GaN (gallium(III) nitride), complex formed by arsenic at the nitrogen position and lithium at the gallium position, charge +1, spin 1/2, about C1 symmetry, nucleus: N with 1 Li at 1.89 Å and 3 Ga at 1.90 to 1.93 Å, 2.75 Å from the atom with the most spin by PBEsol on HSE06 geometries (remark: a lower, rearranged state exists) → ¹⁴N isotropic hyperfine coupling constant 19.3 MHz, ¹⁴N anisotropic hyperfine constant b (A∥ = a + 2b) 7.03 MHz, ¹⁴N nuclear quadrupole coupling constant -1.11 MHz, N↑ − N↓ in the atom's Voronoi cell 0.146 electrons
BN (boron nitride) [F-43m], complex formed by beryllium at the boron position and beryllium at the boron position, charge -1, spin 1/2, about C2v symmetry, nucleus: N with 3 B at 1.53 to 1.55 Å and 1 Be at 1.68 Å, 2.6 Å from the atom with the most spin, mean of 2 alike by PBEsol on HSE06 geometries → ¹⁴N isotropic hyperfine coupling constant 5.79 MHz, ¹⁴N anisotropic hyperfine constant b (A∥ = a + 2b) 5.55 MHz, ¹⁴N nuclear quadrupole coupling constant -1.17 MHz, N↑ − N↓ in the atom's Voronoi cell 0.094 electrons
wurtzite AlN [P63mc], interstitial N next to interstitial N, charge -1, spin 1/2, about C1 symmetry, nucleus: N with 1 N at 1.33 Å and 3 Al at 1.90 to 2.04 Å, part of the defect and with the most spin by DD-PBE0 on HSE06 geometries → ¹⁴N isotropic hyperfine coupling constant 15.8 MHz, ¹⁴N anisotropic hyperfine constant b (A∥ = a + 2b) 28.2 MHz, ¹⁴N nuclear quadrupole coupling constant -5.29 MHz, N↑ − N↓ in the atom's Voronoi cell 0.474 electrons